When a substitutional Mg impurity at the Pd site (MgPd) in NiAs-type palladium monotelluride (1 in 16) is calculated with DFT-PBEsol, the energy of substitution is -0.51 eV.

We ran DFT-PBEsol on a substitutional O impurity at the C site (O_C) in VTi2CN2 (I4mm, #107) (1 in 5) and found that its energy of substitution is -3.58 eV.

We ran DFT-PBEsol on a substitutional Bi impurity at the Te site (BiTe) (next to 2 Ba, 1 Ca and 3 Sr) in CaSr2BaTe4 (P2/m, #10) (1 in 16) and found that its energy of substitution is 2.72 eV.

We ran MACE-MPA-0 (machine-learned potential) on As substituting for O in delafossite CuInO2 (R-3m) (1 in 14) and found that its energy of substitution is 4.62 eV.